Calculated properties

substitutional N on an O site near the amorphous HfO₂/amorphous InGa₃Zn₂O₈ interface, distance to interface 1 = 2.3 Å, in a-InGa₃Zn₂O₈, nearest neighbors 2 × Ga, 1 × In; TASK (remark: one site in one model; the glass itself may hold the carrier; includes a wider rearrangement of the stack; not converged with the cell's size; its depth differs with its charge; the same calculation in HSE06 missed its lab check); (+5/+4) charge transition level above the a-InGa₃Zn₂O₈ VBM 0.19 eV